First-principles data

When a two-dimensional (2D) nanosheet of GeSeSnTe<sub>3</sub> is calculated with DFT (PBE) (remark: doubtful: the cell and its end members may not have kept one structure), the energy of mixing from SnGeSe4 and SnGeTe4 as such sheets is 20.26 meV/atom.